Computed values

r2SCAN predicts that a neutral Ta antisite on the Ti site (next to 4 Ge and 6 Si) in Ti3TaGe2Si6 in C222 (relative to the pure elements, supercell of 48 atoms) has a formation energy of 0.38 eV.
rVV10 predicts that the neutral Ta self-interstitial in TaPt2SSe5 in P3m1 (relative to the pure elements, supercell of 36 atoms) has a formation energy of 0.56 eV.
r²SCAN+D3(BJ)-ATM gives a neutral Sb vacancy defect (site 1 of 3) in ordered AlP0.4Sb0.6 in R3m (relative to the pure elements, supercell of 70 atoms) (remark: doubtful) a formation energy of 3.35 eV.
PBEsol predicts that a neutral Ge antisite on the Nb site in CrSi2-type niobium digermanide (27-atom cell, Ge-rich growth conditions) has a formation energy of 2.21 eV.
r²SCAN+D3(BJ) gives a neutral Ag antisite on the Pd site (site 3 of 7) in RhPd14Ag in Amm2 (relative to the pure elements, supercell of 48 atoms) (remark: doubtful: it includes the strain energy of another functional's geometry) a formation energy of -0.03 eV.
r2SCAN predicts that the neutral Sb self-interstitial in InGaAl2Sb4 in P-42m (relative to the pure elements, supercell of 32 atoms) (remark: doubtful: the cell, or its vacuum, may be too small for this result) has a formation energy of 0.91 eV.
r²SCAN+SOC predicts that a neutral Ag-on-Sc antisite in Sc2Ag2SnS6 in C2/m (33-atom cell, from the pure elements) (remark: doubtful: it includes the strain energy of another functional's geometry) has a formation energy of 6.06 eV.
r2SCAN predicts that a neutral C vacancy (site 1 of 4) in SnSi5C4Ge2 in Pmm2 (48-atom cell, from the pure elements) has a formation energy of -0.50 eV.
r2SCAN predicts that a neutral Zn interstitial in LaCo2Zn5 in Immm (32-atom cell, from the pure elements) has a formation energy of 1.02 eV.
PBEsol predicts that a neutral Mn antisite on the La site in LaMnGe in P4/nmm (relative to the pure elements, supercell of 24 atoms) has a formation energy of 2.11 eV.
LDA predicts that a neutral Rh antisite on the Bi site in RhBiS2 in R-3m (relative to the pure elements, supercell of 28 atoms) (remark: doubtful: it includes the strain energy of another functional's geometry) has a formation energy of 0.62 eV.
r2SCAN gives a neutral Hf-on-Fe antisite in HfTiFe2Ir2Ga2 in P-4m2 (32-atom cell, from the pure elements) (remark: doubtful) a formation energy of 1.28 eV.
PBEsol predicts that a neutral Sb vacancy (site 7 of 7) in In4Ga3Sb7 in Imm2 (28-atom cell, from the pure elements) has a formation energy of 2.09 eV.
SevenNet-0 (machine-learned potential) gives neutral O in an interstitial position in Mg3Zn5S5Te3 in P3m1 (relative to the pure elements, supercell of 48 atoms) a formation energy of -2.64 eV.
r²SCAN+rVV10 predicts that a neutral Cr antisite on the Sc site in ScZnCrO4 in Imma (relative to the pure elements, supercell of 28 atoms) has a formation energy of 3.24 eV.
r2SCAN gives a neutral O vacancy defect (next to 1 Hf and 1 Sc) in Ba3ScHf2O9 in P-3m1 (relative to the pure elements, supercell of 30 atoms) a formation energy of 0.41 eV.